{"compound": "glassy ZnSnO3", "system": "reaction Sn-O + NH3 → Sn-NH2 + H-O of one molecule with one Sn-O bond, at one representative 2.03 Å Sn–O bond, attacked Sn coordinated by 6 O, leaving O by 1 Zn and 2 Sn at 106° and 128° to that bond", "method": "r2SCAN+rVV10", "remark": "a learned potential made the glass", "calculated gap of the cell at Γ (before the molecule comes) [eV]": 1.24, "calculated gap of the cell at Γ (with the molecule beside it, before it reacts) [eV]": 1.21, "calculated gap of the cell at Γ (in the product) [eV]": 1.15}
{"compound": "porous OSG (SiCOH) with CH3/Si = 2/3 (Si27C18O45H54 cell)", "system": "reaction Si-O + CH3OH → Si-OCH3 + H-O of one molecule with one Si-O bond, attack on Si bonded to 3 O and 1 C, cleaving one typical 1.62 Å bond to O that bridges 2 Si at 139°", "method": "PBE0-D3(BJ) on r2SCAN+rVV10 geometries", "remark": "the glass is a bond-switching model", "calculated gap of the cell at Γ (before the molecule comes) [eV]": 7.77, "calculated gap of the cell at Γ (with the molecule beside it, before it reacts) [eV]": 6.96, "calculated gap of the cell at Γ (at the transition state) [eV]": 6.83, "calculated gap of the cell at Γ (in the product) [eV]": 7.55}
{"compound": "amorphous Nb2O5", "system": "reaction Nb-O + CH3OH → Nb-OCH3 + H-O of one molecule with one Nb-O bond, at one 2.15 Å bond picked as typical, with the attacked Nb bonded to 6 O, and the leaving O to 3 Nb at angles of 118° and 131° to the bond", "method": "r2SCAN+rVV10", "remark": "a learned potential made the glass", "calculated gap of the cell at Γ (before the molecule comes) [eV]": 3.10, "calculated gap of the cell at Γ (with the molecule beside it, before it reacts) [eV]": 3.12}
{"compound": "glassy La2Si2O7", "system": "reaction Si-O + HBr → Si-Br + H-O of one molecule with one Si-O bond, at a representative 1.63 Å Si–O bond, with the attacked Si coordinated by 4 O, and the leaving O by 1 Si and 2 La at 103° and 134° to that bond", "method": "PBE0-D3(BJ) on r2SCAN+rVV10 geometries", "remark": "a learned potential made the glass", "calculated gap of the cell at Γ (before the molecule comes) [eV]": 6.68}
{"compound": "glassy LaAlO3", "system": "reaction Al-O + HF → Al-F + H-O of one molecule with one Al-O bond, at a representative 1.79 Å Al–O bond, with the attacked Al coordinated by 4 O, and the leaving O by 2 Al and 1 La at 93° and 126° to that bond", "method": "r2SCAN+rVV10", "remark": "a learned potential made the glass; the molecule falls apart with no barrier; the attacked bond doesn't fully break", "calculated gap of the cell at Γ (in the product) [eV]": 4.11}
{"compound": "glassy Al2SiO5", "system": "reaction Al-O + HBr → Al-Br + H-O of one molecule with one Al-O bond, attack on the Al of one AlO5 unit, at a 1.92 Å bond selected for a low-lying TS and product, leaving O shared by 3 Al at 124° and 127° to that bond", "method": "PBE0-D3(BJ) on r2SCAN+rVV10 geometries", "remark": "a learned potential made the glass", "calculated gap of the cell at Γ (before the molecule comes) [eV]": 6.62, "calculated gap of the cell at Γ (with the molecule beside it, before it reacts) [eV]": 6.32, "calculated gap of the cell at Γ (at the transition state) [eV]": 6.48, "calculated gap of the cell at Γ (in the product) [eV]": 5.94}
{"compound": "amorphous Si2N2O", "system": "reaction Si-N + HCl → Si-Cl + H-N of one molecule with one Si-N bond, at one 1.87 Å bond picked for a low product, with the attacked Si bonded to 1 O and 3 N, and the leaving N to 3 Si at angles of 89° and 153° to the bond", "method": "PBE0-D3(BJ) on r2SCAN+rVV10 geometries", "remark": "a learned potential made the glass", "calculated gap of the cell at Γ (before the molecule comes) [eV]": 4.96, "calculated gap of the cell at Γ (with the molecule beside it, before it reacts) [eV]": 4.95, "calculated gap of the cell at Γ (at the transition state) [eV]": 5.06, "calculated gap of the cell at Γ (in the product) [eV]": 5.14}
{"compound": "glassy La2O3", "system": "reaction La-O + HCl → La-Cl + H-O of one molecule with one La-O bond, at one 2.78 Å bond picked for a low transition state and for a low product, with the attacked La bonded to 7 O, and the leaving O to 4 La at angles of 83°, 103° and 163° to the bond", "method": "PBE0-D3(BJ) on r2SCAN+rVV10 geometries", "remark": "a learned potential made the glass", "calculated gap of the cell at Γ (before the molecule comes) [eV]": 5.41}
{"compound": "glassy SrTiO3", "system": "reaction Sr-O + HCl → Sr-Cl + H-O of one molecule with one Sr-O bond, at a representative 2.59 Å Sr–O bond, with the attacked Sr coordinated by 7 O, and the leaving O by 1 Ti and 3 Sr at 89°, 97° and 110° to that bond", "method": "PBE0-D3(BJ) on r2SCAN+rVV10 geometries", "remark": "a learned potential made the glass", "calculated gap of the cell at Γ (before the molecule comes) [eV]": 5.50}
{"compound": "amorphous SnO2", "system": "reaction Sn-O + CH3OH → Sn-OCH3 + H-O of one molecule with one Sn-O bond, at one 2.09 Å bond picked for a low product, with the attacked Sn bonded to 6 O, and the leaving O to 3 Sn at angles of 106° and 124° to the bond", "method": "PBE0-D3(BJ) on r2SCAN+rVV10 geometries", "remark": "a learned potential made the glass; a higher saddle may lie on the way", "calculated gap of the cell at Γ (at the transition state) [eV]": 3.12}
{"compound": "glassy Na2Si2O5", "system": "reaction Si-O + HF → Si-F + H-O of one molecule with one Si-O bond, a single typical 1.64 Å bond between the attacked Si (bound to 4 O) and the leaving O (bound to 2 Si, bond angle 130°)", "method": "r2SCAN+rVV10", "remark": "a learned potential made the glass", "calculated gap of the cell at Γ (before the molecule comes) [eV]": 3.90, "calculated gap of the cell at Γ (with the molecule beside it, before it reacts) [eV]": 3.94, "calculated gap of the cell at Γ (in the product) [eV]": 3.94}
{"compound": "glassy InGaZnO4", "system": "reaction In-O + NH3 → In-NH2 + H-O of one molecule with one In-O bond, a single bond of length 2.09 Å selected for low TS energy, target In bound to 5 O, departing O bound to 1 Zn plus 2 In at 93° and 132° from the bond", "method": "PBE0-D3(BJ) on r2SCAN+rVV10 geometries", "remark": "a learned potential made the glass", "calculated gap of the cell at Γ (before the molecule comes) [eV]": 3.42, "calculated gap of the cell at Γ (with the molecule beside it, before it reacts) [eV]": 3.26, "calculated gap of the cell at Γ (in the product) [eV]": 3.16}
{"compound": "amorphous silicon oxycarbide with 9% C and no H (modelled as Si42C10O64)", "system": "reaction Si-C + HBr → Si-Br + H-C of one molecule with one Si-C bond, at one 1.97 Å bond picked for a low transition state, with the attacked Si bonded to 2 O and 2 C, and the leaving C to 4 Si at angles of 84°, 104° and 129° to the bond", "method": "PBE0-D3(BJ) on r2SCAN+rVV10 geometries", "remark": "the glass is a bond-switching model", "calculated gap of the cell at Γ (before the molecule comes) [eV]": 6.84, "calculated gap of the cell at Γ (with the molecule beside it, before it reacts) [eV]": 6.79, "calculated gap of the cell at Γ (at the transition state) [eV]": 5.16, "calculated gap of the cell at Γ (in the product) [eV]": 6.05}
{"compound": "glassy La2Hf2O7", "system": "reaction La-O + HCl → La-Cl + H-O of one molecule with one La-O bond, at a representative 2.55 Å La–O bond, with the attacked La coordinated by 8 O, and the leaving O by 1 Hf and 3 La at 101°, 111° and 115° to that bond", "method": "r2SCAN+rVV10", "remark": "a learned potential made the glass; the molecule falls apart with no barrier; the attacked bond doesn't fully break", "calculated gap of the cell at Γ (in the product) [eV]": 4.19}
{"compound": "hydrogenated amorphous carbon (a-C:H, 36 at.% H, C96H54 cell)", "system": "reaction C=C + HCl → C(Cl)-CH of one molecule with one C=C bond, typical 1.36 Å C=C double bond, with 3 C on the attacked C and 3 C on the other C at 117° and 117° to it", "method": "PBE0-D3(BJ) on r2SCAN+rVV10 geometries", "remark": "the glass is a bond-switching model; a higher saddle may lie on the way", "calculated gap of the cell at Γ (at the transition state) [eV]": 2.02}
{"compound": "glassy Ga2O3", "system": "reaction Ga-O + HCl → Ga-Cl + H-O of one molecule with one Ga-O bond, scission of a representative 1.85 Å bond, with 4 O around the attacked gallium and 3 Ga around the leaving oxygen, whose other bonds lie 113° and 130° from it", "method": "PBE0-D3(BJ) on r2SCAN+rVV10 geometries", "remark": "a learned potential made the glass", "calculated gap of the cell at Γ (before the molecule comes) [eV]": 4.38}